Calculated properties

Calculations on Ir(cod)(a) → Ir(cyclo[CH2CH2CHCHCH2CHCHCH])(a) + H(a) on the Ir(100) facet (cod: 1,5-cyclooctadiene) with r2SCAN+rVV10//rev-vdW-DF2 (remark: this method puts whole depositions too far uphill) yield an energy change of the surface reaction, each species adsorbed on its own of -0.19 eV.

Calculations on Ru(CH3)Cl(CO)3* + H* -> RuCl(CO)3* + CH4* on Al/Ru-terminated RuAl (110) with optB88-vdW//rev-vdW-DF2 (remark: this method puts whole depositions too far uphill) yield an energy change of the surface reaction, each species adsorbed on its own of 0.03 eV.